Simulation summary

Task: estimate the HSE06 on r2SCAN geometries result for an O atom (bonded to 2 In, 1 Ga and 1 Zn; 3.12 Å from the defect) at an O vacancy holding one H (charge -1; as H on metal; the missing O was bonded to 1 In, 1 Ga and 1 Zn; nearest metals In at 1.7 Å, Ga at 1.8 Å, Zn at 2.1 Å, Zn at 2.8 Å and Ga at 3.1 Å) in amorphous InGaZnO4 (cooled at 3 K/ps) (remark: such values missed their lab check; a learned potential made the glass; metals trap two of the electrons, and in HSE06 such forms are almost never as stable as charge +1).
Answer: ¹⁷O quadrupole coupling C_Q (eQV_zz/h) -2.42 MHz